DFT results

With PBEsol, we obtain for the band of the bend of OH bonded to Hf and Si (the lower in wavenumber of 2 such; one mode per cell) at the reacting site after the step Ta-O-H* + HfCl4 → Ta-O-HfCl3* + HCl (earlier: TaCl5 binds at O-H and loses Cl as HCl, then H2O replaces the grafted group's Cl with OH, releasing HCl (four times)) on hydroxylated (101) face of α-cristobalite SiO2 with 4.9 OH nm⁻² present as single silanols (1.6 nm² cell) (remark: such values missed their lab check in r2SCAN+rVV10; the product may have lower forms; less sure, as it couples to atoms that were held) a harmonic wavenumber of 577 cm-1.